compound; symmetry; case; functional; remark; ⁶⁷Zn HFC tensor eigenvalue of least magnitude [MHz]; intermediate-magnitude principal value of the ⁶⁷Zn hyperfine tensor [MHz]; ⁶⁷Zn A-tensor principal value (largest by magnitude) [MHz]
zincite (zinc oxide); -; complex of an indium dopant on a zinc site and a vacancy on the zinc sublattice (In_Zn–V_Zn), charge +1, spin 1, about Cs symmetry, nucleus: Zn with 4 O at 1.93 to 2.02 Å, 2.02 Å from the atom with the most spin, mean of 2 alike; HSE06; the isotropic part lacks core polarization; -6.74; -9.80; -10.2
InGaZnO4 (IGZO); P2/m; cobalt dopant on a gallium site (Co_Ga), Ga and Zn ordered in rows, charge +1, spin 3/2, about Cs symmetry, nucleus: Zn with 4 O at 1.97 to 2.01 Å, 3.36 Å from the atom with the most spin, mean of 2 alike; HSE06; "the ground state is unsure; the isotropic part lacks core polarization"; 0.67; 0.91; 1.92
diamond cubic silicon; Fd-3m; complex of substitutional gallium and substitutional zinc (Ga_Si–Zn_Si), charge 0, spin 1/2, about Cs symmetry, nucleus: Zn with 3 Si at 2.32 to 2.40 Å, part of the defect, 2.39 Å from the atom with the most spin; HSE06; "probably depends on the cell's size; the isotropic part lacks core polarization"; -1.72; -27.1; -31.5
4H-silicon carbide; P63mc; zinc dopant on a silicon site (Zn_Si), 4H polytype, charge +1, spin 3/2, on the hexagonal site of Si, about C3v symmetry, nucleus: Zn with 4 C at 2.06 to 2.08 Å, part of the defect, 2.06 Å from the atom with the most spin; HSE06; the isotropic part lacks core polarization; -49.2; -49.2; -49.2
β-gallium oxide; -; zinc dopant on a gallium site (Zn_Ga), charge +1, spin 1, on the Ga site with 4 O at a mean 1.84 Å, about Cs symmetry, nucleus: Zn with 4 O at 1.85 to 2.01 Å, part of the defect, 2.01 Å from the atom with the most spin; HSE06; the isotropic part lacks core polarization; -11.2; -12.8; -13.4